compound; space group; case; functional; remark; result
Ga2BAs3; Imm2; -; PET-MAD-S 1.6 (machine-learned potential); -; "lowest zone-center optical phonon frequency (negative if imaginary) 91.38 cm⁻¹; average κL at 300 K 38.82 W/mK; average lattice thermal conductivity of the isotopically pure crystal at 300 K 39.98 W/mK"
intermetallic MoIr; P4/mmm; -; PET-OMAD-S (machine-learned potential); -; compression modulus 304 GPa
ordered MgSi0.5Ge0.5P0.5Sb1.5; P1; -; DFT-PBEsol; doubtful; "one-third of the trace of the high-frequency dielectric tensor 13.99; zero-frequency electronic refractive index (directional average) 3.740"
intermetallic Nb8Hf; I4/mmm; in the Nb8V lattice; DFT-PBEsol; -; D(E) averaged from about 0.2 eV below to about 0.2 eV above EF 1.408 states/eV per atom